First-principles data

crystal & symmetry & case & theory & remark & result \\
\hline
Li2CdI4 & P-42m & +2.4% biaxial strain in the (001) plane, other dimensions held & r2SCAN meta-GGA & - & mean distance to the nearest neighbour 2.815 Å; shortest distance from I to its first shell of neighbours 2.813 Å; longest distance from I to its first shell of neighbours 2.830 Å \\
AlNbPt2 & P4/mmm, No. 123 & - & r2SCAN-L & - & volume 15.4 Å³ per atom \\
ZrPt3Si2 & P6/mmm, No. 191 & - & HISS & - & volume 15.9 Å³ per atom \\
LiCu3TiTe4 & P-43m, No. 215 & +1.5% biaxial strain in the (111) plane & HSEsol+SOC & without LO-TO splitting & highest zone-center phonon frequency 312 cm⁻¹ \\
CaMg2Ag3 & P4/mmm, No. 123 & - & DFT (PBEsol) & - & lowest optical phonon at the zone centre (negative if imaginary) 70.02 cm⁻¹ \\
Cs2CaH2F2 & I4/mmm, No. 139 & - & r2SCAN meta-GGA & - & mean electron effective mass 0.62 electron masses \\
Ba2CrNbS6 & Fm-3m & - & rev-vdW-DF2 & not the ground state & density of states within about 0.4 eV of the Fermi level 0.389 states/eV per atom; spin polarisation near the Fermi level 30.85 %; largest spin moment on one atom 2.613 μB \\
monoclinic SrC2 & - & - & HSE06 hybrid DFT & - & computed smallest direct gap 3.737 eV \\
ordered GeS0.5Te0.5 & Cm, No. 8 & -1% biaxial strain in the (001) plane & WC & - & computed band gap 0.30 eV \\
HfIrRh2 & P4/mmm, No. 123 & - & PET-OMAD-S (machine-learned potential) & without LO-TO splitting & highest zone-center phonon frequency 206 cm⁻¹ \\
In3P2As & Cm, No. 8 & - & DFT (PBEsol) & - & formation energy -0.20 eV per atom \\
Mg2Si2P3As & C2, No. 5 & - & DFT-LDA & - & hole mass (harmonic mean over directions) 0.312 m_e \\
Cs2K2Mg4SbAs3 & I4mm, No. 107 & +0.75% biaxial strain in the (001) plane & HSE06 hybrid DFT & - & strain normal to the (001) plane -0.819 % \\
ordered Nb0.25Ta0.75 & Immm, No. 71 & at 8 GPa & rVV10 & - & density of states within about 0.2 eV of the Fermi level 1.367 states/eV per atom; mean Fermi velocity 4.453 10⁵ m/s \\
TiVMo2O6 & R3 & +3.6% biaxial strain in the (0001) plane & r2SCAN+D3(BJ)-ATM & doubtful: the cells may be in different spin or electronic states, so their differences needn't come from the stated change & density of states within about 0.2 eV of the Fermi level 0.426 states/eV per atom; spin polarisation near the Fermi level 73.69 %; largest spin moment on one atom 1.491 μB; energy relative to the unstrained cell 54.73 meV/atom; mean in-plane stress, positive in tension 3.519 GPa \\
ordered Ta0.5Nb0.5W5 & P-1, No. 2 & - & r2SCAN meta-GGA & - & formation energy -0.06 eV per atom \\
HfSnS4 & Cm, No. 8 & - & PET-OMat-S+D3(BJ) (machine-learned potential) & - & volume 22.2 Å³ per atom \\
GdIr2Ga2 & I4/mmm, No. 139 & -2% uniaxial strain along [001] & DFT (PBEsol) & - & mean transverse strain 0.717 % \\
HfAlSi & P-62m, No. 189 & - & DFT (PBEsol) & - & density of states within about 0.2 eV of the Fermi level 0.619 states/eV per atom; shear modulus (Hill average) 38.25 GPa; Young's modulus (Hill average) 104.8 GPa; elastic constant C11 172.8 GPa; elastic constant C12 134.9 GPa; elastic constant C13 99.92 GPa \\
NaYOsH6 & F-43m, No. 216 & at 12 GPa & DD-RSH-CAM & - & computed band gap 5.19 eV \\
LiInP & P-3m1 & - & DFT (PBEsol) & - & formation energy -0.42 eV per atom \\
MgZn4HgO6 & C2, No. 5 & - & r2SCAN+D3(BJ)-ATM & - & mean electron effective mass 0.20 electron masses \\
RbCu4P3 & R-3m, No. 166 & - & r2SCAN meta-GGA & - & volume 17.9 Å³ per atom \\
Al2BiSe & R-3m, No. 166 & - & rev-vdW-DF2 & doubtful & mean Fermi velocity 9.018 10⁵ m/s \\